{"formula": "low-density a-InGaZnO₄ (ρ = 4.75 g/cm³)", "case": "In atom (bonded to 5 O; 2.63 Å from the defect) at interstitial H (charge -1; as H on metal; nearest metals Ga at 1.6 Å, In at 2.6 Å, Zn at 2.7 Å, In at 3.4 Å and Ga at 3.6 Å)", "xc": "DFT-r2SCAN", "remark": "such values missed their lab check, which had only other elements; a learned potential made the glass; usually not the lowest form at this charge", "quadrupole coupling C_Q of ¹¹⁵In [MHz]": -211, "field-gradient asymmetry η": 0.74}